PBEsol, with HSE06's band energies gives H4K2Pt (space group No. 123) (carriers: electrons) a relative contribution of acoustic phonons to the resistivity for conduction electrons, to the nearest 5 per cent of 0.00 % and a conduction-band density-of-states mass from the HSE06 band structure of 0.42 m_0. PBEsol, with HSE06's band energies predicts that AlCuS2 (space group No. 33) has a relative contribution of acoustic phonons to the resistivity for conduction electrons, to the nearest 5 per cent of 5 %, an electron momentum relaxation time of 100 fs, an electron mobility μe along the most favorable axis, from full electron–phonon matrix elements of 790 cm² V⁻¹ s⁻¹, a magnitude of the thermoelectric power α for electron doping of 10¹⁸ cm⁻³ within that model of 260 uV/K, a conduction-band density-of-states mass from the HSE06 band structure of 0.24 m_0 and a weighted electron mobility μ(m*_DOS/me)^(3/2) of 83 cm² V⁻¹ s⁻¹. PBEsol, with HSE06's band energies gives GaInO3 (space group No. 161) (carriers: electrons) a relative contribution of acoustic phonons to the resistivity for conduction electrons, to the nearest 5 per cent of 15 % and a conduction-band density-of-states mass from the HSE06 band structure of 0.23 m_0. PBEsol, with HSE06's band energies predicts that AlGaIn2Se4 (space group No. 156) (carriers: electrons) has a relative contribution of acoustic phonons to the resistivity for conduction electrons, to the nearest 5 per cent of 20 % and a conduction-band density-of-states mass from the HSE06 band structure of 0.17 m_0. PBEsol, with HSE06's band energies predicts that β-AgI (space group P63mc) has a relative contribution of acoustic phonons to the resistivity for conduction electrons, to the nearest 5 per cent of 0.00 %, an electron momentum relaxation time of 27 fs, an electron mobility μe along the most favorable axis, from full electron–phonon matrix elements of 230 cm² V⁻¹ s⁻¹, a magnitude of the thermoelectric power α for electron doping of 10¹⁸ cm⁻³ within that model of 310 uV/K, a conduction-band density-of-states mass from the HSE06 band structure of 0.21 m_0 and a ρ_acoustic/ρ_total for holes, to the nearest 5% of 5 %. PBEsol, with HSE06's band energies gives ordered In1.5Al0.5O3 (space group No. 148) (carriers: electrons) a relative contribution of acoustic phonons to the resistivity for conduction electrons, to the nearest 5 per cent of 0.00 % and a conduction-band density-of-states mass from the HSE06 band structure of 0.26 m_0.